Computed values

At the HSE06 on r²SCAN geometries level, germanium (space group Fd-3m) with a substitutional antimony concentration of 1.4×10²¹ atoms/cm³ (3.12 at.%) (neutral dopants on a regular lattice, r2SCAN cell of the dopant-free crystal, SOC off, L valley used for the CBM) (remark: not checked against measurements) shows a shift of the lowest split CBM level upon doping of -0.128 eV, a spectral weight of the lowest sublevel of the split CBM of 25 %, an E(2nd-lowest split CBM level, doped) − E_CBM(undoped) of -0.064 eV and an unfolded spectral weight of the second-lowest component of the split conduction band minimum of 75 %. At the DFT (PBEsol) level, cubic zinc-blende GaN with 16.7% of the cations substituted by Gd (σ = 0, single SQS configuration, Ga40Gd8N48) (remark: not checked against measurements) shows an energy relative to the wurtzite phase of 40.7 meV per formula unit. According to HSE06 hybrid DFT, an As substitutional on O in quartz (silica) [No. 154] (Δμ_i = 0 for all elements, relative to the elemental phases) (remark: not checked against measurements) has a formation energy at the VBM for charge state 0 of 7.17 eV and a formation energy at the VBM for charge state -1 of 12.33 eV. According to scalar-relativistic r²SCAN, a free pair of neutral lithium and strontium atoms (pair energy minus the sum of the isolated-atom energies, lowest state found) (remark: not checked against measurements) has a pair potential V(r) at r = 2.4 Å of 0.766 eV, a pair potential V(r) at r = 2.6 Å of 0.435 eV, a pair potential V(r) at r = 2.8 Å of 0.089 eV and a pair potential V(r) at r = 3 Å of -0.179 eV. According to ωB97M-V/SMD//B3LYP-D4 with 12 explicit outer waters, CH3O3S⁻ binding to [Ga(H2O)6]³⁺ in water (giving [Ga(CH3O3S)(H2O)5]²⁺ + H2O) (ligand, in any protonation state: methanesulfonate) (remark: this method missed its lab check; the method's mean absolute error on like measurements is 1.8 log units) has a log10 of the complex formation constant at 25 °C of 1.4 and a Δ_rG° at 25 °C of -7.8 kJ/mol. At the transition-state theory on optB88-vdW//r²SCAN+rVV10 level, the reaction [C2H2O2]H* + RuO4 → [C2H2O2]ORuO2(OH)* at a full inhibitor layer of acetic acid (bound by AcOH → C2H3O2* + ½ H2; 7.6 per nm²) on bare Ru(0001) (1.57 nm² cell, gas at 10 Pa) (remark: not checked against measurements; each molecule is taken to wait as the bound ion; from a constrained structure, not a true saddle; with estimated vibrations) shows a log10 of the rate constant of the reverse reaction in s⁻¹ at 250 °C of 1.5. According to HSE06 hybrid DFT, substitutional N at the O site in low-density amorphous InGaZnO4 (ρ = 5.53 g/cm³) (O site originally coordinated by Ga (1.87 Å) and three In (2.11, 2.24 and 2.42 Å)) (remark: a learned potential made the glass; not checked against measurements, and a related check on crystals missed; a single hole may be bound too weakly; one site in one model; includes a lasting rearrangement of the glass) has a trap depth E_c − E_t (+/0) of 0.16 eV and a trap level E_t − E_v (+/0) of 2.25 eV. According to B2GP-PLYP-D3(BJ)//ωB97X-D3(BJ), gaseous Me2SO2 (name: dimethyl sulfone) (remark: not checked against measurements; the ion is at best metastable) has a vertical detachment energy (VDE) of the anion as a loosely bound fragment complex of 2.84 eV. At the r²SCAN+rVV10 with spin–orbit coupling level, a vacancy of Ga in free-standing monolayer GaS (remark: such values missed their lab check) shows a trap level E_t − E_v (2+/+) of -0.88 eV, a trap depth E_c − E_t (2+/+) of 3.68 eV, a (+2/+1) charge transition level relative to the vacuum level of -7.37 eV, a trap level E_t − E_v (−/2−) of 3.16 eV, a trap depth E_c − E_t (−/2−) of -0.36 eV and a (-1/-2) charge transition level relative to the vacuum level of -3.33 eV. At the HSE06-D3(BJ)//r²SCAN+rVV10 level, the reaction CH3* + H* → CH4(g) (recombinative desorption) at an atom of a step's edge and the lower terrace's nearest (C-CH3 and Si-H) on otherwise H-covered 4H-SiC(0001) with bilayer steps (2.62 nm² cell) (remark: r2SCAN+rVV10 missed its lab check on barriers; a state with two lone dangling bonds may have a lower, spin-polarized form) shows a ΔE‡ of 3.51 eV and an activation energy of the reverse reaction starting from the adsorbed products of 0.98 eV. At the r²SCAN on r²SCAN+rVV10 geometries level, a C atom (bonded to H and 2 C, and to Rh of the surface; one of 3 alike) of intact adsorbed pyridine on bare Rh(111) (coverage 1.01 per nm²) shows a Q_Bader of C (ground state) of -0.09 e, a C Bader charge (core-hole state, incl. hole charge) of -1.20 e, a change in adsorbate Bader electron population from the ground state to the core-hole state (overestimates electron transfer) of 0.85 and an initial-state C 1s CLS range over like atoms (max − min) of 0.08 eV. According to r²SCAN + Boltzmann transport with a constant mean free path, Zr9Ni11 [I4/m] (r2SCAN structure) (remark: this method missed its lab check; the bands' parts of the mean Hall coefficient nearly cancel, so unequal scattering could change even its sign) has an ordinary R_H (B ∥ a, B → 0, 295 K) of 3.81 ×10⁻¹⁰ m³/C, an ordinary part of the weak-field Hall coefficient at 295 K for H//c (R_H < 0 if electron-like) of 7.32 ×10⁻¹⁰ m³/C and an ordinary Hall coefficient R_0 in the weak-field limit at 295 K, averaged over directions (negative for electron-like carriers) of 4.98 ×10⁻¹⁰ m³/C. At the HISS level, the Cl_O defect in a-In-Ga-O (In/Ga = 1/1) (oxygen position formerly bound to one gallium (1.83 Å) and two indium atoms (2.09, 2.10 Å)) (remark: a learned potential made the glass; not checked against measurements; one site in one model) shows an energy of reaction of ½Cl2 with the oxygen vacancy of charge 0 to give a filled site of charge +1 (Fermi level at the bottom of the conduction band, negative if energetically favourable) of -1.78 eV and an energy of reaction of ½Cl2 with the oxygen vacancy of charge +2 to give a filled site of charge +1 (Fermi level at the bottom of the conduction band, negative if energetically favourable) of -1.83 eV. At the RPBE on r²SCAN geometries level, an Au substitutional on Ti in TiC (titanium carbide) [No. 225] (chemical-potential range limited by precipitation of the pure elements or by vacancies forming spontaneously, without other compounds as competing phases) (remark: not checked against measurements) shows a heat of solution of bulk gold at the Ti-rich limit of 5.60 eV and a heat of solution of bulk gold at the C-rich limit of 5.10 eV. According to DD-r²SCAN, a La substitutional on Hf paired with an O monovacancy in m-hafnium oxide (oxygen site having 3 hafnium neighbours, mean distance 2.08 Å, excess of spin-up over spin-down worth 0 μB at charge -1 and 1 μB at charge -2) has a configuration coordinate displacement ΔQ for the -1/-2 transition of 2.15 amu^½ Å and a largest shift in atomic position between the relaxed -1 and -2 charge states of 0.11 Å. According to DFT-LDA, rutile TiO2 with 2 N for O and 1 O vacancy in 8 formula units (lowest arrangement found, stress-free, space group Imm2, the ideal rutile cell's axes a ≤ b, single domain at 0 K and fixed strain) (remark: the same calculation in r2SCAN+rVV10 missed its lab check; undoped rutile TiO2 comes out much too soft) has a mean static dielectric constant ε_0 of 65.2, a static ε_r (E ∥ a) of 55.7, a b-axis static dielectric constant of 55.7 and an ε_c(0) of 84.1.